First-principles data

When a substitutional technetium impurity at the zinc site in ZnO (charge +1, spin 2, about Cs symmetry, nucleus: Zn with 4 O at 1.93 to 2.03 Å, 2.99 Å from the atom with the most spin, mean of 2 alike) is calculated with HSE06 (remark: the isotropic part lacks core polarization), the ⁶⁷Zn A-tensor principal value closest to zero is 3.42 MHz, the principal component of A(⁶⁷Zn) with the second-largest absolute value is 3.60 MHz and the largest-magnitude principal value of the ⁶⁷Zn hyperfine tensor is 3.93 MHz.